First-principles data

bare In0.5Ga0.5As(110), etch step *Ga + *AsH2 + HF(g) → *Ga-F + AsH3(g) (HF turning AsH2 into AsH3, with its F going to Ga; once the site has reacted with 2 HF), 1.46 nm² cell by RPBE//r2SCAN+rVV10 (remark: not checked against measurements; the alloy is an ordered stand-in) → adsorption energy of the pre-reaction complex (negative if exothermic) -0.32 eV, energy of the separated products relative to the separated reactants 0.34 eV, energy of the adsorbed products relative to the separated reactants 0.16 eV
a Ga vacancy near the interface of pseudomorphic Al0.5Ga0.5N on GaN(0001), 4.1 Å into the Al0.5Ga0.5N from interface 1, the Ga face, (0001), of GaN against Al0.5Ga0.5N, at a site bonded to 4 N by hybrid DFT (HSE06) (remark: one site in one model; the defect moves or rebonds away from this site; this method missed its lab check; includes rebonding) → mass-weighted distortion ΔQ (+3/0) 11.3 amu^½ Å
F-covered bixbyite In$_2$O$_3$(111) with 3.4 F atoms per nm², reaction In(tfac)2* + F* → In vacancy + InF(tfac)2(g) (tfac = trifluoroacetylacetonate) at a top In atom (originally bonded to 3 O and 3 F), 1.78 nm² cell by HSE06-D3(BJ)//r2SCAN+rVV10 (remark: not checked against measurements; a state may be metastable) → energy to desorb the etch product 4.94 eV
CoSi$_2$ (Fm$\bar{3}$m, no. 225), Ga-for-Si substitution (GaSi), rich limits set by the pure elements or spontaneous vacancies, ignoring other compounds by DFT (r2SCAN) (remark: not checked against measurements) → dissolution energy of Ga from bulk Ga (Co-rich) 0.15 eV, dissolution energy of Ga from bulk Ga (Si-rich) 0.76 eV
Cl-covered Ge(110), reaction Si2H6(g) + Cl* → SiH3* + SiH3Cl(g) (exchange with a surface group; the two bonds swap partners) at a surface Ge atom, 1.36 nm² cell by RPBE//r2SCAN+rVV10 (remark: not checked against measurements; includes the strain of a crowded layer) → precursor-state adsorption energy before reaction (negative = bound) 0.12 eV, overall reaction energy, from separated reactants to separated products -0.62 eV
a single Cr adatom at a B step (with a triangular microfacet) of Cu(111) by transition-state theory on RPBE with r2SCAN+rVV10's prefactor (remark: the same calculation in r2SCAN+rVV10 missed its lab check on barriers) → jump rate per path over the step edge to the lower terrace at 25 °C 28000 s⁻¹, jump rate per path over the step edge to the lower terrace at 100 °C 1e+06 s⁻¹, jump rate per path over the step edge to the lower terrace at 250 °C 6.4e+07 s⁻¹, jump rate per path over the step edge to the lower terrace at 400 °C 6.2e+08 s⁻¹
a Ga dangling bond (backed by three N) with added Cl near the interface of SiO2 on GaN(1-100), 0.6 Å into the GaN from interface 1 by hybrid DFT (HSE06) (remark: one site in one model; the passivant also bonds to other atoms; its depth differs with its charge) → net spin polarization N↑ − N↓ in charge state +2 0.00 Bohr magnetons, d$_{min}$ of the Cl atom (bond to O, q = +2) 1.649 Å, intrinsic atomic orbital charge, Cl atom, q = +2 0.43 e
reaction tmeda* → CH3N(CH3)CH2CH2* + N(CH3)2* on Al-terminated Ni2Al3(10-11), tmeda: tetramethylethylenediamine by harmonic transition-state theory on RPBE//rev-vdW-DF2 → log10 of the forward rate coefficient in s⁻¹ at 200 °C 4.0, log10 of the forward rate coefficient in s⁻¹ at 300 °C 5.7, log10 of the forward rate coefficient in s⁻¹ at 400 °C 7.0, log₁₀(k_−1/s⁻¹), reverse step, per site with θ = 1 for each reacting adsorbate, T = 300 °C -14.2, log₁₀ of the surface reaction probability per collision from the gas phase at 300 °C -12.8
vacancy-compensated Ca-doped Pca2₁ HfO$_2$, Ca on 6.25% of cation sites and vacancies on 3.12% of O sites, (111) film at +2% biaxial strain, one quasi-random Hf30Ca2O62 cell, uniform polarization reversal with oxygen crossing the cation planes, through Pbcm by DFT (PBEsol) (remark: the same calculation in r2SCAN+rVV10 missed its lab check; real films switch at far lower fields) → E$_c$ (intrinsic, max. path slope, forward) 21.0 MV/cm, homogeneous-switching coercive field from the path's steepest slope, backward 19.4 MV/cm
free-standing (100) slab of antipolar orthorhombic (Pbca) Hf$_{0.5}$Zr$_{0.5}$O$_2$ with 6 cation layers, indexed on a 10.0 × 5.2 × 5.1 Å cell, Hf and Zr in alternate planes, with 2 HF taken up on each face per 27 Å² cell by HSE06 on r2SCAN+rVV10 geometries (remark: not checked against measurements; sensitive to the arrangement of H; the k-mesh can miss a band edge) → mean ionization potential (IP) of the top and bottom surfaces 8.92 eV, electron affinity E$_{vac}$ − E$_C$ (avg. of both sides) 3.16 eV, calculated energy gap (counting any surface states) 5.76 eV
Nb(110) surface carrying 9.8 adsorbed oxygen atoms per nm², with no termination before adsorption, reaction H2O(g) → O(surface) + H2(g), 0.92 nm² cell by r2SCAN+rVV10 (remark: this method missed its lab check) → average ΔE of reaction over the coverage range from zero to the present coverage -2.50 eV
SiCl$_3$CH$_3$* → SiCl$_2$CH$_3$* + Cl* on Co(0001) by RPBE//rev-vdW-DF2 (remark: not checked against measurements) → ΔE$_{rxn}$ (species adsorbed separately) -0.86 eV
a 6-layer stack of MoS2 in AbA BcB AbA BcB CaC AbA stacking, sites lettered from the bottom, anions in capitals by rev-vdW-DF2 (remark: not checked against measurements) → unit-cell parameter frozen at the single-layer value 3.163 Å, electrostatic potential of the top vacuum region relative to the bottom one -190.1 mV, vertical electric polarisation P_2D (upwards taken as positive) -1.683 pC/m
adsorbed antimony cluster of 3 atoms on single-layer MoTe$_2$, lowest form found, unreacted with the surface by r2SCAN+rVV10 (remark: this method missed its lab check) → −E$_{form}$ per atom of the adsorbed cluster, relative to isolated adatoms (positive = stable) 1.56 eV, E$_{detach}$ (one atom to an isolated adatom) 2.29 eV, binding energy per atom relative to free atoms (positive = bound) 1.97 eV
Bi$_3$SbTe$_6$ (R$\bar{3}$m, no. 166), Cu at an interstitial site (Cu$_{\mathrm{i}}$), an ordered alloy by r2SCAN+rVV10 → Q$_{Bader}$(Cu), q = +1 0.19 e
4H-SiC (P63mc), Be on C's site, 4H polytype, charge +4, on the C site with 4 Si at 1.89 Å by DFT (r2SCAN) (remark: such values missed their lab check; the frozen core may make Si's shifts 10 to 20% too large) → ΔE$_B$(Si 2p) relative to the perfect crystal (initial state, mean of 2 atoms 2.0 Å from the defect centre) 2.24 eV, initial-state Si 2p core-level shift ΔE$_B$ with respect to the perfect crystal for the atom at 2.1 Å from the defect centre 2.37 eV, ΔE$_B$(Si 2p) relative to the perfect crystal (initial state, mean of 3 atoms 3.0 Å from the defect centre) 1.87 eV, initial-state Si 2p core-level shift ΔE$_B$ with respect to the perfect crystal for the atom at 3.1 Å from the defect centre 2.07 eV
amorphous multicomponent oxide with In, Ga and Zn cations in a mole ratio of 1:4:1, O atom (bonded to 3 Ga at 1.81 to 1.94 Å), defect-free, quenched sample 4 by DFT (r2SCAN) (remark: such values missed their lab check; a learned potential made the glass) → oxygen-17 quadrupolar coupling C_Q 6.60 MHz, quadrupole asymmetry parameter η 0.20
uncharged aqueous species [Ru(C$_2$H$_4$NO$_2$)$_2$(OH)(H$_2$O)], octahedral, doublet, ligand bound by 2 amine N and 2 carboxyl O; ligand, in any protonation state: glycinate by B3LYP-D4/C-PCM with no outer waters → highest normal-mode frequency (harmonic) 3802 cm-1
bare Ir(111), adsorbed product of the step Ti(NMe2)4 → Ti(NMe2)3* + NMe2*, coverage 0.98 per nm² by r2SCAN on r2SCAN+rVV10 geometries (remark: the product may have lower forms) → surface work function in the presence of the adsorbate 3.30 eV
vapor-phase conversion of Nb(C$_2$H$_5$)F$_4$ and Zn(C$_2$H$_5$)$_2$ into Nb(C$_2$H$_5$)$_2$F$_3$ and Zn(C$_2$H$_5$)F by exchange of ligands by PW6B95-D3(BJ)//ωB97X-D3(BJ) (remark: not checked against measurements; the saddle lies below the separated products) → Δ‡H at 298 K (singlet PES, referenced to separated reactants) -14.5 kJ/mol
wurtzite OZn (P6$_3$mc, no. 186), Cu-for-Zn substitution neighboring a Li-for-Zn substitution (CuZn–LiZn), charge -1, spin 1/2, about Cs symmetry, nucleus: Cu with 4 O at 1.86 to 2.02 Å, part of the defect and with the most spin by hybrid DFT (HSE06) → site spin magnetisation (Voronoi-cell integration) 0.795 electrons, atomic s spin population ρ$_s$ (PAW sphere) 0.008 electrons, p-orbital spin population in the atom's PAW sphere 0.010 electrons, N$_d$↑ − N$_d$↓ in the atom's PAW sphere 0.759 electrons
P21/c ZrO$_2$ with 6.25% of the cations replaced by Sn, clamped to the polar phase's (111) plane at 0% biaxial strain, in its own lowest orientation, one quasi-random Zr30Sn2O64 cell by r2SCAN+rVV10 (remark: not checked against measurements; the monoclinic phase is strongly distorted) → minimum pseudocubic lattice parameter 5.086 Å, intermediate pseudocubic lattice parameter 5.192 Å, maximum pseudocubic lattice parameter 5.410 Å
polar o-phase Hf$_{0.5}$Zr$_{0.5}$O$_2$ (Pca21, No. 29) with S at an anion-site fraction of 6.25%, stress-free, one quasi-random Hf16Zr16O60S4 cell by HSE06 on r2SCAN+rVV10 geometries (remark: not checked against measurements) → calculated energy gap (counting any defect levels) 3.79 eV
SiH2CH3 adsorbed on Ru/Si-terminated CsCl-type RuSi(110) precovered with 8.2 CH3 per nm², 0.97 nm² cell by RPBE//rev-vdW-DF2 (remark: the same calculation in rev-vdW-DF2 missed its lab check on clean surfaces; the surface itself rearranges; the layer rearranges into a higher form than its reference, and a lower one may exist) → E$_{form}$ (ref. CH$_4$(g), SiH$_4$(g), H$_2$(g)) 1.25 eV, adsorption energy penalty vs. the clean surface (positive = weaker binding) 1.68 eV